Calculated properties

| Compound | System | Functional | Remark | Migration energy of the Co–vacancy pair on Cu sites along [-101] [eV] | Migration energy of the Co–vacancy pair on Cu sites along [1-21] [eV] |
|---|---|---|---|---|---|
| Co diffusion along the coincidence interface of Cu(111) with C-terminated 3C-SiC(-1-1-1) | matched at 13:9 surface cells, rotated by 13.9°, SiC strained by -1.4% and -1.4% | RPBE | the same calculation in r2SCAN missed its lab check; an idealized interface | 0.69 | 0.69 |